{"compound": "InNbO4", "space_group": "I41/a, tetragonal", "method": "DFT (PBEsol)", "formation enthalpy [eV/atom]": -2.24}
{"compound": "MoAs2", "space_group": "C2/m", "system": "+1.6% biaxial strain in the (001) plane, other dimensions held", "method": "r2SCAN+SOC", "DOS within ~0.2 eV of E_F [states/eV per atom]": 0.371}
{"compound": "KSeO2H", "space_group": "P21/m", "method": "DFT (PBEsol)", "remark": "without LO-TO splitting", "highest optical phonon frequency at Γ [cm-1]": 1802}
{"compound": "HgCd4STe4", "space_group": "R3m", "system": "+0.8% biaxial strain in the (0001) plane", "method": "hybrid DFT (HSE06)", "calculated direct gap E_g,dir [eV]": 0.737, "strain-induced change in total energy [meV per atom]": 1.003, "average in-plane stress (tensile positive) [GPa]": 0.599}
{"compound": "InAlSb2", "space_group": "P2/m, monoclinic", "method": "DFT (PBEsol)", "formation enthalpy [eV/atom]": 0.08}
{"compound": "Zr2VGa3", "space_group": "R-3m", "method": "AM05", "net magnetization [Bohr magnetons per atom]": 0.04}
{"compound": "LaHfGe", "space_group": "P4/nmm, tetragonal", "method": "hybrid DFT (HSE06)", "volume per atom [Å³/atom]": 25.5}
{"compound": "Co2HfSi2", "space_group": "Fmmm", "method": "HISS", "DOS within ~0.4 eV of E_F [states/eV per atom]": 0.260}